DFT results

H-terminated Ge(110) (one H per surface Ge atom), etch step (*Ge)(*GeH)2GeF + HF(g) + H2O(g) → (*GeH)2GeF2 + *GeH + H2O(g) (HF breaking the Ge-Ge back bond, with H2O as the proton's relay), 1.36 nm² cell
functional: transition-state theory on rev-vdW-DF2//r²SCAN+rVV10
remark: r2SCAN+rVV10 missed its lab check on barriers; a higher saddle may lie on the way; a lower path may exist
log base 10 of the per-second reaction rate constant of the adsorbed species at 25 °C: -16.9
log base 10 of the per-second reaction rate constant of the adsorbed species at 250 °C: -4.9
log base 10 of the per-second reaction rate constant of the adsorbed species at 600 °C: 1.4